Simulation summary

| formula | space group | system | functional | remark | result |
|---|---|---|---|---|---|
| WFePt6 | P4/mmm | - | HISS | - | electronic density of states near the Fermi level (within about 0.4 eV) 0.510 states/eV per atom; maximum atom-resolved spin moment 3.648 μ_B |
| ScCr4C4 | I4/m | -0.5% uniaxial strain along [110] | r2SCAN meta-GGA | - | electronic density of states near the Fermi level (within about 0.2 eV) 0.749 states/eV per atom; strain energy 0.148 meV atom⁻¹; uniaxial stress (tension positive) -0.851 GPa |
| SrMnSeO6 | P312 | - | MACE-MPA-0+D3(BJ) (machine-learned potential) | - | atomic volume 13 Å³ per atom |
| cadmium aluminate | Imma | - | DSH | - | theoretical minimum vertical band gap 5.390 eV |
| NiAgCu5 | R3m | +2% biaxial strain in the (0001) plane, other dimensions held | r2SCAN meta-GGA | - | average nearest-neighbour interatomic distance 2.536 angstrom; distance from nickel to the closest atom in its first coordination shell 2.484 angstrom; longest Ni–neighbour distance in the first coordination sphere 2.727 angstrom |
| chromium diarsenide | Pnnm | spins parallel | HSE06 hybrid DFT | - | maximum atom-resolved spin moment 2.215 μ_B |
| ordered PdCoSi0.75Ge0.25 | I4mm | on the lattice of Pd4Pt4Si3Ge | DFT (PBEsol) | - | net magnetic moment μ 0.1 Bohr magnetons per atom |
| La4Pb2O | I4/mmm | -3.6% uniaxial strain along [100] | HSE06 hybrid DFT | - | theoretical Eg 0.0 eV |
| AgCu2Sb4 | R-3m | - | r2SCAN+SOC | doubtful | electronic density of states near the Fermi level (within about 0.2 eV) 0.478 states/eV per atom |
| ordered Sn0.5Ge0.5Si2N4 | I-4 | - | BEEF-vdW | - | atomic volume 11 Å³ per atom |
| Li2HgSiSe4 | Aem2 | - | HISS | - | theoretical Eg 3.1 eV |
| Cu3BiTe4 | C2/m | - | PET-OMat-S (machine-learned potential) | - | formation energy from the elements 0.0 eV/atom |
| silver hexafluoroantimonate | Fm-3m | - | r2SCAN meta-GGA | - | formation energy from the elements -2.2 eV/atom |
| Sn3TeSe5 | R3 | - | rev-vdW-DF2 | - | atomic volume 27 Å³ per atom |
| HfScRu | Pmmm | - | r2SCAN-L | - | formation energy from the elements -0.5 eV/atom |
| FeCo5Li2 | I4/mmm | on the lattice of FeCo5Zn2 | DFT-LDA | - | net magnetic moment μ 1.2 Bohr magnetons per atom |
| V4AlGa | Cmmm | - | LAK | - | formation energy from the elements -0.2 eV/atom |
| cubic double perovskite strontium aluminum tantalate | - | - | r2SCAN meta-GGA | - | theoretical minimum vertical band gap 4.114 eV |
| C4H2N10O7 | Pc | at 3 GPa | SOGGA11 | doubtful | electron effective mass m* 6.37 m0 |
| ordered Ba0.25Sr0.5Ca0.25S | Cmmm | -3% biaxial strain in the (001) plane | HSE06 hybrid DFT | - | longest Ba–neighbour distance in the first coordination sphere 3.110 angstrom; εzz (z normal to the (001) plane) 2.168 % |
| ordered In0.25Ga0.75As0.25P0.25Sb0.5 | I2_12_12_1 | - | evGW0@r2SCAN | - | theoretical Eg 0.8 eV |
| GaBiS2 | R-3m | - | DFT-LDA | - | atomic volume 22 Å³ per atom |
| C8H8O2S2 | P-1 | - | HSE06+D3 | - | electron effective mass m* 3.53 m0 |
| MgPtPd2 | P4/mmm | - | PET-OMat-S (machine-learned potential) | - | incompressibility 143 GPa |
| Ta3MoO8 | I4/mmm | - | HSE06 hybrid DFT | - | atomic volume 10 Å³ per atom |
| Sc2Au2Zn3 | C2/m | -2.4% biaxial strain in the (100) plane | DFT (PBEsol) | - | atomic volume 17 Å³ per atom |
| Se2Te | C2 | - | HSE06+D3 | doubtful: it relaxed to a cell whose proportions differ from the given one's by over 8% | theoretical Eg 1.6 eV |
| BeCd4Te5 | I-4 | - | DFT (PBEsol) | - | min. optical phonon freq. at Γ (imag. as negative) 43.70 1/cm |
| FrCs3H4O4 | P1 | P1 order with 40% unlike pairs | r2SCAN meta-GGA | - | theoretical Eg 4.3 eV |
| Sb3AsS3 | R-3m | -1.5% biaxial strain in the (0001) plane | r2SCAN+D3(BJ) | - | lattice parameter a 3.859 angstrom; lattice parameter c 80.72 angstrom; volumetric mass density 5.133 g/cm3; average nearest-neighbour interatomic distance 2.687 angstrom; distance from antimony to the closest atom in its first coordination shell 2.646 angstrom; longest Sb–neighbour distance in the first coordination sphere 2.876 angstrom |
| YLiGa | C2/m | - | r2SCAN meta-GGA | - | volumetric mass density 4.417 g/cm3; average nearest-neighbour interatomic distance 2.731 angstrom; lattice parameter a 9.490 angstrom; lattice parameter c 7.239 angstrom; angle β between the conventional lattice vectors a and c 130.7 degrees; mean distance between the lithium site and the 10 closest atoms 3.034 angstrom |
| Pd5Ni4 | Immm | - | DFT (PBEsol) | - | net magnetic moment μ 0.5 Bohr magnetons per atom |